Formula & Symmetry & System & experiment & Theory & Remark & Result \\
\hline
kesterite-type Cu$_2$ZnGeTe$_4$ & - & biaxially strained by -1% in the (001) plane & - & r2SCAN & without LO-TO splitting & ω$_{max}$(Γ) 217 1/cm \\
MgSc2Zr & P4mm & - & - & PET-MAD-S 1.6 (machine-learned potential) & - & isotropic shear modulus μ (Hill approximation) 24.48 GPa; Young's modulus E in the Hill approximation 63.80 GPa; elastic stiffness constant C$_{11}$ 89.84 GPa; elastic stiffness constant C$_{12}$ 23.15 GPa; elastic stiffness constant C$_{13}$ 47.77 GPa; elastic stiffness constant C$_{33}$ 69.77 GPa \\
baddeleyite-type titania & - & biaxially strained by -1.5% in the (001) plane & unstrained TiO2 (anatase, I41/amd): smallest direct gap 3.5 eV & HSE06 & - & calculated smallest valence-to-conduction band gap at the same k-point 4.101 eV; strain energy per atom 5.956 meV atom⁻¹; half-trace of the in-plane stress tensor (compression negative) -6.799 GPa \\
ScInS$_3$ & P2$_1$/m & - & - & r2SCAN+rVV10 & - & volume 24 Å^3/atom \\